Crystal	System	Theory	Remark	Relative energy with respect to the wurtzite phase [meV per formula unit]
Ga-doped zinc-blende ZnO (4.17% of cation sites) with 2.08% compensating cation vacancies	zero pressure, one Zn45Ga2O48 SQS	DFT-PBEsol	not checked against measurements	15.1
Li+Hf co-substituted rocksalt GaN (cation-site fractions: 12.5% Li, 25% Hf)	zero pressure, one Ga30Hf12Li6N48 SQS	r2SCAN+rVV10	this method missed its lab check	270.9
zinc blende AlN co-doped with 12.5% Mg and 12.5% Hf on the cation sites	zero pressure, one Al36Mg6Hf6N48 SQS	DFT (LDA)	not checked against measurements	39.6
flat-constrained layered hexagonal ZnO with 4.17% Se substitution on the anion sublattice	no external stress, supercell composition Zn48O46Se2	DFT-r2SCAN	not checked against measurements	154.0
(Hf, C)-codoped zb-AlN (Hf on 2.08% of cation sites, C on 2.08% of anion sites)	zero pressure, one Al47HfCN47 SQS	HSE06 on r2SCAN+rVV10 geometries	not checked against measurements	60.9
zinc blende GaN with Ca on 8.33% of the cation sites and Nb on 4.17% of the cation sites	stress-free, one quasi-random Ga42Ca4Nb2N48 cell	HSE06 on r2SCAN+rVV10 geometries	not checked against measurements	73.1
zinc-blende Zn0.67Mg0.33O doped with 8.33% Na on the cation sublattice and compensated by 4.17% vacancies on the O sublattice	zero pressure, one Zn28Mg16Na4O46 SQS	DFT (LDA)	not checked against measurements	37.4
Zn+Mo co-substituted rocksalt GaN (cation-site fractions: 37.5% Zn, 12.5% Mo)	zero pressure, one Ga24Zn18Mo6N48 SQS	r2SCAN+rVV10	this method missed its lab check; a structure wasn't relaxed in its final electronic state; a structure has almost no gap, so the k-mesh may be too coarse	493.9
Al0.75Sc0.25N, layered hexagonal, buckling suppressed by constraint, cation-site dopants Mg (4.17%) and Hf (4.17%)	zero pressure, one Al32Sc12Hf2Mg2N48 SQS	HSE06 on r2SCAN+rVV10 geometries	not checked against measurements	78.5
zinc blende AlN co-doped with 12.5% Mg and 12.5% Ge on the cation sites	zero pressure, one Al36Mg6Ge6N48 SQS	DFT (LDA)	not checked against measurements	10.0
zinc blende AlN co-doped with 12.5% Ga and 12.5% Lu on the cation sites	zero pressure, one Al36Ga6Lu6N48 SQS	DFT (LDA)	not checked against measurements	45.6
ZnO with 4.17% cation-site Sn doping compensated by 4.17% cation-site vacancies in the layered-hexagonal (h-BN-type) phase, layers held planar	zero pressure, one Zn44Sn2O48 SQS	DFT-r2SCAN	not checked against measurements	68.6
layered hexagonal (held flat) Zn0.67Mg0.33O with Si on 2.08% of the cation sites and compensating vacancies on 2.08% of the cation sites	stress-free, one quasi-random Zn30Mg16SiO48 cell	HSE06 on r2SCAN+rVV10 geometries	not checked against measurements	55.8
cubic zinc-blende BeO with 50% of the cations substituted by Zn	zero pressure, one Be24Zn24O48 SQS	DFT-PBEsol	not checked against measurements	6.0